Computed values

[OFR2] ScRhPt2 (P4/mmm, tetragonal), uniaxial strain ∥ [100]: +2%: DOS within ~0.2 eV of EF = 0.841 states/eV per atom, average band velocity magnitude at EF = 4.211 10⁵ m/s, total energy per atom referenced to zero strain = 3.986 meV/atom, σ (uniaxial, tension positive) = 4.323 GPa
[PET-OMat-S (machine-learned potential)] Zr3PtNi2Zn3 (P-62m, hexagonal): volume per atom = 16 Å^3/atom
[MACE-MPA-0 (machine-learned potential)] Y2ZrZn (P4mm, tetragonal): volume per atom = 25 Å^3/atom
[HISS] YCu2Zn3 (P6/mmm, hexagonal): volume per atom = 16 Å^3/atom
[r²SCAN] SrAlGaB2O7 (R3, rhombohedral), biaxial ε∥ = -1.5%, (0001) plane: total energy per atom referenced to zero strain = 3.618 meV/atom, ⟨σ∥⟩ (tension positive) = -2.708 GPa
[MS1] Ti3Nb3C4Si2 (P3m1): DOS within ~0.4 eV of EF = 0.356 states/eV per atom
[PBEsol] Na2MgSiS4 (I-42m, tetragonal): volume per atom = 20 Å^3/atom
[WC] NaHS (P2_1/m, monoclinic): calculated VBM–CBM gap = 3.2 eV
[HSE06] Pb4SnS4Se (R-3m, rhombohedral) (remark: doubtful): hole conductivity effective mass (directional harmonic mean) = 0.123 m₀
[r²SCAN+D3(BJ)] SbSeCl (C2/m, monoclinic): softest optical mode frequency at q = 0 (negative if unstable) = 23.49 cm-1
[rigid-ion Morse (force field)] Ca6SnO8 (Fm-3m, cubic): softest optical mode frequency at q = 0 (negative if unstable) = 134.5 cm-1
[PBEsol] CdMg2SSe2 (Imm2, orthorhombic): highest phonon frequency at q = 0 for the cell used in the calculation = 338.0 cm-1